DFT results

- diamond cubic silicon (Fd-3m), Nb in an interstitial position, charge +2, spin 3/2, about Td symmetry, nucleus: Nb with 10 Si at 2.49 to 2.79 Å, part of the defect and with the most spin: DD-PBE0 on HSE06 geometries (remark: transition-metal guests' couplings missed their lab check; sensitive to the k-mesh; the orbital term is left out, and may be large) A_dip(⁹³Nb) in the convention A∥ = A_iso + 2A_dip 0.00 MHz
- single gas-phase pair of neutral Na and Mn atoms, manganese projectile, sodium target at rest, energies in the laboratory system, classical scattering by the repulsive branch of the lowest state identified: scalar-relativistic r2SCAN (remark: not checked against measurements) nuclear stopping cross section at 339 eV 395 eV Å², nuclear stopping cross section at 1017 eV 641 eV Å², nuclear stopping cross section at 3390 eV 983 eV Å², nuclear stopping cross section at 10169 eV 1350 eV Å²
- monoclinic InGaZnO4 (IGZO) (P2/m), pair made of a vacant Zn site and a Sn dopant on a Ga site, Ga and Zn ordered in rows, charge 0, spin 1/2, about C1 symmetry, nucleus: Zn with 4 O at 1.96 to 2.01 Å, 4.4 Å from the atom with the most spin: DFT-HSE06 (remark: this charge is never the stable one) ⁶⁷Zn electric quadrupole coupling e²qQ/h 6.08 MHz, EFG asymmetry (Vxx − Vyy)/Vzz 0.32, spin-up minus spin-down electron count in the atom's Voronoi cell 0.002 electrons, s-orbital spin population in the atom's PAW sphere -0.001 electrons, d-projected spin magnetization within the atom's PAW sphere 0.002 electrons
- amorphous SiO2 with 4.1 OH per nm², reaction O-[C5H15N2Si]* + MoO2Cl2 → O-MoOCl2(O[C5H15N2Si])* at a full inhibitor layer of tris(dimethylamino)(methyl)silane (bound by SiMe(NMe2)3 + H* → SiC5H15N2* + C2H7N; 1.4 per nm²), less one molecule per cell,, 1.45 nm² cell, gas at 10 Pa: transition-state theory on rev-vdW-DF2//r2SCAN+rVV10 (remark: not checked against measurements; one patch of a glass that a learned potential made; the product can fall back, so it assumes a further step that takes 1 s; the slab has a lower form; with estimated vibrations) lg(r_net / s⁻¹) per site, competing pathways excluded, T = 250 °C -15.7, lg(r_net / s⁻¹) per site, competing pathways excluded, T = 400 °C -13.9, lg(r_net / s⁻¹) per site, competing pathways excluded, T = 550 °C -14.0
- substitutional S on the Ir site at the Σ3 (112)[1-10] symmetric tilt grain boundary of CsCl-type IrAl, 1 solute atom per 0.88 nm²: DFT-PBEsol (remark: not checked against measurements) change in Griffith work of interfacial separation per solute atom (Rice-Wang, negative if embrittling), solute at the energetically preferred site on either fracture surface -3.42 eV
- cubic Mo3Al (Pm-3n), random substitution of aluminum by molybdenum, Al-site fraction 25%, overall site fraction 6.2/100: DFT-PBEsol crystallographic density Dx 9.20 g/cm³, volume change relative to the perfect crystal with the same number of lattice sites (uncertainty at least 0.5 percentage points) 1.3 %
- gaseous HfH2F2, name: difluorodihydridohafnium: ωB97M-V without VV10//ωB97X-D3(BJ) net dipole moment 0.34 D
- ZrO2:Ce (Pca2₁, Ce on 9.38% of cation sites), stress-free, single Zr29Ce3O64 special quasirandom structure, lowest-barrier path found without constraints for polarization reversal in 32 formula units: DFT-r2SCAN (remark: not checked against measurements) ferroelectric switching barrier 24.3 meV per formula unit